- Ru₂Si (Pnma, no. 62), freestanding [010]-oriented nanowire, 0.79 nm in diameter,, 15 atoms/cell, cell formula Ru₁₀Si₅: RPBE on rescaled r²SCAN geometries (remark: functionals differ widely on its moments) g(E_F), electronic density of states per atom at the Fermi level 0.735 states/(eV atom)
- gas-phase formation of Nb(CH₃)₂Cl₂I and CH₄ from Nb(CH₃)₃Cl₂ and HI by protonolysis: transition-state theory with Eckart tunneling on PBE0-D3(BJ)//ωB97X-D3(BJ) (remark: the same calculation in ωB97M-V missed its lab check on rates) log10 rate constant (cm3 molecule-1 s-1, 100 °C, high-P limit) -17.6, log10 rate constant (cm3 molecule-1 s-1, 200 °C, high-P limit) -16.8, log10 rate constant (cm3 molecule-1 s-1, 300 °C, high-P limit) -16.2, log10 rate constant (cm3 molecule-1 s-1, 400 °C, high-P limit) -15.7
- the gas-phase abstraction SiCl(CH3)3 + NH2 → SiCl(CH2)(CH3)2 + NH3: transition-state theory with Eckart tunneling on PW6B95-D3(BJ)//ωB97X-D3(BJ) log10 rate constant (cm3 molecule-1 s-1, 100 °C, high-P limit) -15.8, log10 rate constant (cm3 molecule-1 s-1, 200 °C, high-P limit) -15.4, log10 rate constant (cm3 molecule-1 s-1, 300 °C, high-P limit) -15.0, log10 rate constant (cm3 molecule-1 s-1, 400 °C, high-P limit) -14.7
- the gas-phase dissociative ionization e⁻ + TiCl3(hfac) → TiCl3⁺ + hfac + 2 e⁻, hfac: hexafluoroacetylacetonato: ωB97M-V//ωB97X-D3(BJ) (remark: not checked against measurements) thermochemical threshold at 0 K 12.69 eV
- wurtzite AlN co-doped with Ca (8.33% of cation sites) and Ti (8.33% of cation sites), (0001) layer, +1% biaxial strain, one quasi-random Al₄₀Ca₄Ti₄N₄₈ structure, lowest polarization-inversion path found with no constraint on the path, 48 formula units: HSE06 on r²SCAN+rVV10 geometries (remark: not checked against measurements) energy barrier for polarization reversal 66.6 meV per formula unit
- Ru (P6₃/mmc, no. 194), Ir impurity: optB86b-vdW on r²SCAN geometries (remark: the same calculation in r2SCAN missed its lab check on differences between solutes) equilibrium E_a for diffusion via vacancies, from the ground-state site 5.33 eV
- O-deficient, La-doped monoclinic ZrO₂ (P21/c), 6.25% of cation sites holding La and 1.56% of O sites empty for charge neutrality, Zr₃₀La₂O₆₃ SQS supercell, one configuration, matched to the polar phase's (001) plane at +2% biaxial strain, own lowest-energy orientation: r²SCAN+rVV10 average bond length of La 2.359 angstrom
- In-Zn-O in the amorphous phase (In:Zn at. ratio 1:1), Zn atom (bonded to 4 O; 3.28 Å from the defect) at an O vacancy holding two H (charge +2; as one H on metal and a hydroxyl; the missing O was bonded to 3 In; nearest metals In at 1.9 Å, In at 2.3 Å, In at 2.7 Å, Zn at 3.3 Å and Zn at 3.4 Å): r2SCAN (remark: such values missed their lab check; a learned potential made the glass; includes a lasting rearrangement of the glass) nuclear quadrupole coupling constant C_Q of ⁶⁷Zn 31.8 MHz, quadrupolar asymmetry 0.75
- bilayer of a-HfO₂ on top of a-SiO₂, Hf atom (bonded to 4 O at 1.95 to 2.09 Å and 2 F at 2.11 to 2.24 Å; bonded to the added F; 0.6 Å into the amorphous HfO2 from the interface) at an O vacancy with added 2 F (charge 0; 0.8 Å into the amorphous HfO2 from the interface) in a stack: HSE06 ΔSCF (remark: atoms' shifts narrowly missed their lab check; one small model of the interface; includes a wider rearrangement of the stack; the frozen core made Hf's shifts 21% too large in test molecules) Hf 4f core-electron binding energy shift (ΔCEBE), zeroed at the interior average of the amorphous HfO₂ film without the defect 0.63 eV
- α-cristobalite SiO₂(101) terminated by 4.9 non-geminal single silanol groups per nm², reaction CoCp(CO)2 → Co(C5H5)(CO)* + CO (neutral ligand's displacement), lateral cell area of 1.63 nm²: r²SCAN+rVV10 (remark: not checked against measurements) ΔE‡ (from the adsorbed state) 1.90 eV, relative energy of the transition state (zero = separated reactants) 1.12 eV, reverse barrier from the adsorbed products 0.01 eV, overall barrier height, largest energy difference between any state and a later, higher one, counting desorption 2.23 eV
- H-covered Ge(110) with one adatom bound to each topmost Ge, etch step (*Ge)(*GeH)GeF2 + HF(g) + HF(g) → (*GeH)GeF3 + *GeH + HF(g) (HF breaking the Ge-Ge back bond, with a second HF as the proton's relay; once the site has reacted with 1 HF), 1.36 nm² slab model: r²SCAN+rVV10 post-reaction outward dipole of the simulation cell minus that of the pre-reaction surface (any gas-phase product excluded) -0.38 e Å
- reaction Ir(PF3)* → Ir* + PF3* on Si-terminated IrSi(011) (axes b < a < c) precovered with 10.2 P per nm², lateral cell area: 1.57 nm²: harmonic transition-state theory on r²SCAN+rVV10//rev-vdW-DF2 (remark: the same calculation in rev-vdW-DF2 missed its lab check on clean surfaces' barriers; the surface itself rearranges; the layer rearranges into a higher form than its reference, and a lower one may exist; an adsorbed state may be short-lived) log10 of the reverse rate coefficient in s⁻¹ per surface site at 300 °C, for unit coverages of the reacting species 9.5